First-principles data

At the DFT-r2SCAN level, the (Sn_Hf + V_O) complex in baddeleyite-type HfO2 (at the O site with 3 Hf neighbors (average distance 2.08 Å), spin moment 1 μB in the -1 charge state and 0 μB in the -2 charge state) (remark: such energies were too low in their lab check) shows an E_abs for electron photoemission to the conduction band from q = -2 (vertical) of 0.95 eV.